DFT results

compound, symmetry, functional, volume [Å³/atom]
cubic NiRhIn2, Fm-3m, PBEsol, 15.7
ZnTiO3, R-3c, r2SCAN+rVV10, 10.2
orthorhombic V2Zn, Fmmm, r2SCAN, 13.4
orthorhombic Y4C5, Pbam, r2SCAN, 16.1